Simulation summary

HfMgSi2O7 (#5), -3% uniaxial deformation along [010] by GGA-PBE => volume 12 Å³/atom
Al4CoRhCu2 (#123) by DFT-LDA => net magnetic moment 0.0 μB/atom